DFT results

## tetragonal intermetallic ZrAu2Al2 (space group P4/nmm)
HSE06 results
calculated bandgap energy: 0.00 eV

## orthorhombic GeNi2SiTi2 (space group Pmc21), (010) face, 21.1 Å slab
HISS results
calculated bandgap energy: 0.00 eV

## monoclinic cadmium pyroniobate (Cd2Nb2O7) (space group C2/m)
DD-r2SCANH results
calculated bandgap energy: 5.77 eV

## C15 EuPt2
r2SCAN results
calculated bandgap energy: 0.00 eV

## orthorhombic strontium silver aluminum silicide (SrAgAl2Si) (space group Imm2), (100) face, 4.2 Å slab
HSE06 results
calculated bandgap energy: 0.00 eV

## tetragonal intermetallic Hf3In4 (space group P4/mbm), (100) face, 15.2 Å slab
HSE06 results
calculated bandgap energy: 0.00 eV

## monoclinic CaCu3Ge2O12Si2 (space group C2/m)
B3LYP results
calculated bandgap energy: 4.02 eV

## monoclinic tungsten molybdenum sulfide (WMo2S6) (space group Cm), freestanding sheet, 1 monolayer
HSE06+D3(BJ) results
calculated bandgap energy: 2.11 eV